Simulation summary

At the r2SCAN level, ScGaAl2N4 (P3m1) (-1% uniaxial strain along [0001]) shows an energy relative to the unstrained cell of 1.020 meV/atom and a uniaxial stress, positive in tension of -2.581 GPa.
At the r2SCAN level, CaCu2Ag2 (I4/mmm) shows a density of states within about 0.2 eV of the Fermi level of 0.364 states/eV per atom, a Drude plasma energy (mean over directions) of 5.638 eV, a Drude plasma energy (in the basal plane) of 5.546 eV, a Drude plasma energy (along c) of 5.818 eV, a resistivity times mean free path, ρλ (mean over directions) of 13.24 10⁻¹⁶ Ω m² and a resistivity times mean free path, ρλ (in the basal plane) of 14.06 10⁻¹⁶ Ω m².
According to DD-RSH-CAM, Rb2Sb2STe2Se (P1) has a computed smallest direct gap of 2.234 eV.
At the PBEsol level, RuFeRb2O6 (R3m) (remark: doubtful: the cell and its end members may not have kept one structure) shows an energy of mixing from RbRuO3 and RbFeO3 in the R-3m structure of -24.95 meV/atom.
At the MACE-MPA-0 (machine-learned potential) level, AlCoMn2 (F-43m) (uniaxially strained by -1% along [001]) (remark: without LO-TO splitting) shows a top optical phonon of 280 cm⁻¹.
At the PBEsol level, In2BAl2N5 (R3m) shows a volume of 11.5 Å³ per atom.
According to HSE12s, Sn2Rh (I4/mcm) ((110) plane strained biaxially by +3%) has a computed band gap of 0.00 eV. In the lab, unstrained Sn2Rh (C16, I4/mcm) shows a band gap of 0 eV (a metal, no gap).
At the PET-OMat-S (machine-learned potential) level, Ga5IrSc3 (P-62m) shows a volume of 17.8 Å³ per atom.
According to DSH, W2CuYO8 (P-1) has a computed band gap of 3.28 eV.
At the rMS-RPBEl level, InZn2N (P6_3/mmc) shows an energy of formation of 0.36 eV per atom.
According to PBEsol, Zn2SeTe (P3m1) has a lowest optical phonon at the zone centre (negative if imaginary) of 27.74 cm⁻¹, a mean lattice thermal conductivity at 300 K of 8.600 W/(m K), a lattice thermal conductivity across the c axis at 300 K of 9.612 W/(m K) and a mean lattice thermal conductivity at 300 K with a single isotope of each element of 8.925 W/(m K).
According to r2SCAN, ReCs3O4 (I-42m) has an energy of formation of -1.82 eV per atom.
According to PET-OMat-S (machine-learned potential), ZnFeY2C (P4/mmm) (uniaxially strained by +3.6% along [110]) has an energy relative to the unstrained cell of 6.824 meV/atom and a uniaxial stress, positive in tension of 3.314 GPa.
According to LDA, TaK2FrO4 (I-42m) has an energy of formation of -2.49 eV per atom.
According to WC, InAg2BSe4 (I-4) has a mean electron mass of 0.09 electron masses.
According to MS2, SnInAu6 (Fm-3m) has a volume of 18.0 Å³ per atom.